Calculated properties

| Formula | Space group | Method | Result |
|---|---|---|---|
| TaRh2 | Cmmm | DFT-r2SCAN | stiffness matrix element C44 62.3 GPa; stiffness matrix element C55 161 GPa; stiffness matrix element C66 173 GPa |
| NbZnAl | Imma | DFT-r2SCAN | absorptive part of the interband relative permittivity at 0.5 eV 61; absorptive part of the interband relative permittivity at 0.75 eV 39; absorptive part of the interband relative permittivity at 1 eV 28; absorptive part of the interband relative permittivity at 1.25 eV 30; absorptive part of the interband relative permittivity at 1.5 eV 28; absorptive part of the interband relative permittivity at 2 eV 22 |
| Y2CoSn2 | No. 12 | DFT-r2SCAN | theoretical band gap 0.0 eV |
| MnCr3Se8 | No. 166 | r²SCAN+rVV10 | compression modulus 43 GPa |